Computed values

According to r²SCAN+D3(BJ), Be2PdO4 [Cmmm, no. 65] (remark: without LO-TO splitting) has a highest zone-center phonon of 751 cm-1.
At the HSE06 level, NaCl-type scandium monosulphide (uniaxially strained by -1.5% along [001]) (remark: without LO-TO splitting) shows a highest zone-center phonon of 361 cm-1.
According to MACE-MPA-0 (machine-learned potential), WMoCuAl9 [P312, no. 149] (remark: without LO-TO splitting) has a highest zone-center phonon of 331 cm-1.
According to PBEsol, LaYCo [Immm, no. 71] (remark: without LO-TO splitting) has a highest zone-center phonon of 187 cm-1.
According to r²SCAN+rVV10, CoAsS4 [C2/m] (remark: without LO-TO splitting) has a highest zone-center phonon of 393 cm-1.
According to r2SCAN, BaLiIn3 [I-4m2, no. 119] (lattice parameters set to BaZnIn3 values) (remark: without LO-TO splitting) has a highest zone-center phonon of 290 cm-1.
At the PET-OMat-S (machine-learned potential) level, Pb4ZnS3Se2 [I4mm, no. 107] (remark: without LO-TO splitting) shows a highest zone-center phonon of 239 cm-1.
According to PBEsol, YAuP2 [I-4m2, no. 119] (remark: without LO-TO splitting) has a highest zone-center phonon of 470 cm-1.